Computed values

clean TiO2 anatase (101), reaction ZnEt* → Zn* + Et* (further dissociation; following ZnEt2 → ZnEt* + Et*; the grafted Zn is bonded to two O of the surface), 1.16 nm² cell; r2SCAN+rVV10; ZPE correction to the barrier: -0.02 eV; zero-point energy correction to the reaction energy: -0.02 eV
α-cristobalite SiO2(101) surface with 4.9 single silanol groups/nm², reaction O-Si(OEt)3* + N2H4 → O-Si(OEt)2(NHNH2)* + EtOH (co-reactant's ligand exchange; following O-H* + Si(OEt)4 → O-Si(OEt)3* + EtOH; the grafted Si is bonded to one O of the surface), 1.63 nm² cell; r2SCAN+rVV10; ZPE correction to the activation energy relative to the adsorbed state: -0.09 eV; ZPE(TS) − ZPE(separated reactants): -0.02 eV; zero-point correction to the adsorption energy of the unreacted molecule: 0.08 eV; zero-point energy correction to the reaction energy (separated reactants to separated products): 0.02 eV
Si(100)-(2×1) with a monolayer of hydrogen (one H on every dimerized Si), reaction Si-H* + Ta(OEt)5 → Si-Ta(OEt)4* + EtOH (ligand exchange on a hydrogen-ended surface), 1.18 nm² cell; r2SCAN+rVV10 (remark: crowded by its periodic images); ZPE correction to the activation energy relative to the adsorbed state: -0.05 eV; ZPE(TS) − ZPE(separated reactants): -0.06 eV
β-Si3N4(0001) surface with 6.0 NH2/nm² and 6.0 NH/nm², reaction B-N-H* + AlCl3 → B-N-AlCl2* + HCl (next cycle's ligand exchange; following N-H* + BCl3 → N-BCl2* + HCl and then N-BCl2* + NH3 → N-BCl(NH2)* + HCl and then N-BCl(NH2)* + NH3 → N-B(NH2)2* + HCl; the grafted B is bonded to one NH of the surface), 1.50 nm² cell; r2SCAN+rVV10; ZPE correction to the activation energy relative to the adsorbed state: -0.15 eV; ZPE(TS) − ZPE(separated reactants): -0.07 eV; zero-point correction to the adsorption energy of the unreacted molecule: 0.07 eV; zero-point energy correction to the reaction energy (separated reactants to separated products): -0.11 eV
unterminated a-Al2O3 slab, etch step *AlCl + HCl(g) → *AlCl-Cl + H (on 1 Cl) (HCl splitting its H-Cl bond; once the site has reacted with 1 HCl), at a site with one Al that starts bonded to O at 1.71, O at 1.79, O at 1.82 and Cl at 2.11 Å, 1.11 nm² cell; r2SCAN+rVV10 (remark: one patch of a glass that a learned potential made); zero-point energy correction to the barrier relative to the adsorbed reactant: -0.05 eV; change in zero-point energy from the separated reactants to the transition state: 0.01 eV; ΔZPE for reactant adsorption: 0.06 eV
clean InP(110), reaction Si2H6(g) → SiH3* + SiH3* (dissociative adsorption; SiH3 goes to the In atom and SiH3 to the P atom) at two top atoms that face each other across a trough (bare In and bare P), 1.47 nm² cell; r2SCAN+rVV10; ZPE correction to the activation energy relative to the adsorbed state: 0.00 eV; ZPE(TS) − ZPE(separated reactants): 0.02 eV; zero-point correction to the adsorption energy of the unreacted molecule: 0.02 eV; ZPE correction to the reaction energy, separated reactants to product: 0.03 eV
Ge(111) with a monolayer of H (one on each outermost Ge atom), etch step (*Ge)Ge(OH)3 + H2O(g) → *GeH + Ge(OH)4(g) (H2O breaking the last Ge-Ge back bond; once the site has reacted with 2 H2O), 1.25 nm² cell; r2SCAN+rVV10; zero-point energy correction to the barrier relative to the adsorbed reactant: -0.02 eV; change in zero-point energy from the separated reactants to the transition state: 0.08 eV; ΔZPE for reactant adsorption: 0.1 eV
clean Ta(110), reaction BCl3 → BCl2* + Cl* (dissociative adsorption), 1.23 nm² cell; r2SCAN+rVV10; ZPE correction to the activation barrier, relative to the adsorbed state: -0.02 eV; ZPE correction to the apparent activation barrier, measured from the separated reactants: -0.03 eV; zero-point correction to E_ads before reaction: -0.01 eV; ZPE correction to the reaction energy, separated reactants → product: -0.03 eV
HfF4 (100) surface, ligand transfer F* + Sn(CH3)4 → CH3* + SnF(CH3)3, which hands CH3 to a top Hf atom (originally bonded to 6 F), 1.52 nm² cell; r2SCAN+rVV10; ZPE correction to the activation energy from the adsorbed state: -0.02 eV; zero-point vibrational energy correction to the TS energy, with separated reactants as the zero of energy: -0.01 eV; ΔZPE of adsorption before reaction: 0.01 eV; zero-point energy correction to the reaction energy, from separated reactants to separated products: -0.05 eV
hydroxylated m-HfO2(-111) with 2.3 terminal OH, 2.3 bridging OH and 2.3 H2O per nm², reaction O-H* + Si2Cl6 → O-Si(SiCl3)Cl2* + HCl (first ligand exchange; SiCl3 = trichlorosilyl), 1.31 nm² cell; r2SCAN+rVV10 (remark: other bonds change too; the saddle covers only part of the step); zero-point correction to the activation barrier (from an intermediate): -0.12 eV; ZPE(TS) − ZPE(separated reactants): -0.03 eV
bare β-Ga2O3(010), etch step *Ga + *OH + HCl(g) → *Ga-Cl + H2O(g) (HCl turning OH into H2O; once the site has reacted with 1 HCl), 1.37 nm² cell; r2SCAN+rVV10 (remark: the surface is metastable, as it has a lower form); zero-point energy correction to the barrier relative to the adsorbed reactant: -0.02 eV; change in zero-point energy from the separated reactants to the transition state: 0.02 eV; ΔZPE for reactant adsorption: 0.03 eV; zero-point energy correction to the reaction energy from separated reactants to separated products: 0.04 eV
4H-SiC(000-1), with one H on each top C atom, etch step (*Si)3CH + CF3(g) → (*Si)3C• + CHF3(g) (CF3• taking H), 0.98 nm² cell; r2SCAN+rVV10 (remark: on the hexagonally stacked one of this polytype's two terraces); zero-point energy correction to the barrier relative to the adsorbed reactant: -0.14 eV; change in zero-point energy from the separated reactants to the transition state: -0.13 eV; ΔZPE for reactant adsorption: 0.01 eV; zero-point energy correction to the reaction energy from separated reactants to separated products: 0.06 eV
clean (001) surface of silicon with 2×1 periodicity, reaction Ge2H6(g) → Ge2H5* + H* (dissociative adsorption) at neighbouring atoms of two dimers in one row (bare Ge and bare Ge), 2.36 nm² cell; r2SCAN+rVV10; ZPE correction to the activation barrier, relative to the adsorbed state: -0.03 eV; zero-point correction to E_ads before reaction: -0.02 eV
clean (001) surface of germanium with 2×1 periodicity, reaction SiH2Cl2(g) → SiHCl2* + H* (dissociative adsorption; SiHCl2 goes to the B atom and H to the Ge atom) at the two atoms of one dimer (bare Ge and bare B), 2.56 nm² cell; r2SCAN+rVV10 (remark: the saddle covers only a later part of the step); zero point energy correction to the activation barrier from the path's start: -0.02 eV; ZPE correction to the apparent activation barrier, measured from the separated reactants: -0.01 eV
InF3 (01-12) surface, ligand transfer F* + Al(C2H5)3 → C2H5* + AlF(C2H5)2, which hands C2H5 to a top In atom (originally bonded to 6 F), 1.17 nm² cell; r2SCAN+rVV10 (remark: the saddle may be that of another motion); ZPE correction to the activation energy from the adsorbed state: -0.03 eV; zero-point vibrational energy correction to the TS energy, with separated reactants as the zero of energy: 0.00 eV
clean AlN(0001)-2×2 with Al adatoms, reaction N2H4(g) → NH2* + NH2* (dissociative adsorption; NH2 goes to the Al adatom and NH2 to the Al rest atom) at an adatom and the nearest rest atom (bare Al and bare Al), 1.00 nm² cell; r2SCAN+rVV10 (remark: an electron probably moves on adsorption; the surface has already gained unpaired spins); ZPE correction to the activation barrier, relative to the adsorbed state: -0.08 eV; zero-point correction to E_ads before reaction: 0.07 eV
otherwise adsorbate-free GaAs(110) surface, reaction H* + H* → H2(g) (recombinative desorption) at two bonded surface atoms (Ga-H and P-H), 1.35 nm² cell; r2SCAN+rVV10; ZPE correction to the barrier: -0.10 eV; ZPE contribution to the reaction energy, taken to the separated products: -0.14 eV
amorphous Si2N2O with 1.7 NH2, 3.4 OH and 3.4 NH per nm², etch step (*O)SiF3 + HCl(g) → *OH + SiClF3(g) (HCl breaking the last Si-O back bond; once the site has reacted with 2 HF; the site also has a dative bond to *NH2), at the Si that starts bonded to F at 1.64, F at 1.64, F at 1.67, N at 1.75 and O at 1.77 Å, whose 1.77 Å bond breaks, 1.18 nm² cell; r2SCAN+rVV10 (remark: a proton is already shared or passed in the adsorbed state; one patch of a glass that a learned potential made; one site of one small amorphous model; other bonds change too; the reference surface relaxed to a lower form; the surface is metastable, as it has a lower form); zero-point energy correction to the barrier relative to the adsorbed reactant: -0.18 eV; ΔZPE for reactant adsorption: 0.16 eV
clean GaP(110), etch step *Ga + *PH2 + HCl(g) → *Ga-Cl + PH3(g) (HCl turning PH2 into PH3; once the site has reacted with 2 HCl), 1.25 nm² cell; r2SCAN+rVV10 (remark: the saddle may be that of another motion); ZPE correction to the activation energy from the adsorbed state: -0.08 eV; zero-point vibrational energy correction to the TS energy, with separated reactants as the zero of energy: 0.03 eV
clean ZrN(100), etch step *Zr + *NH2 + HCl(g) → *Zr-Cl + NH3(g) (HCl turning NH2 into NH3; once the site has reacted with 2 HCl), 1.36 nm² cell; r2SCAN+rVV10 (remark: the saddle covers only a later part of the step); ZPE correction to the activation energy from the adsorbed state: 0.03 eV; zero-point vibrational energy correction to the TS energy, with separated reactants as the zero of energy: 0.02 eV
otherwise clean Ge(001)-2×1, reaction SiH3* → SiH2* + H* (decomposition of an adsorbed fragment; the group's H moves to a surface Ge atom that is three or more bonds from its site, and its Si atom bonds to a surface Ge atom that is two bonds from its site) at the two atoms of one dimer (Ge-SiH3 and Sn-H), 2.56 nm² cell; r2SCAN+rVV10 (remark: a bare dimer is flat rather than buckled in some state; a structure isn't fully relaxed); ZPE correction to the barrier: -0.11 eV
clean GaAs(110), reaction PH3(g) → PH2* + H* (dissociative adsorption; PH2 goes to the Al atom and H to the As atom) at two bonded surface atoms (bare Al and bare As), 1.35 nm² cell; r2SCAN+rVV10; ZPE correction to the activation barrier, relative to the adsorbed state: -0.12 eV; ZPE correction to the apparent activation barrier, measured from the separated reactants: -0.04 eV; zero-point correction to E_ads before reaction: 0.08 eV; ZPE correction to the reaction energy, separated reactants → product: 0.02 eV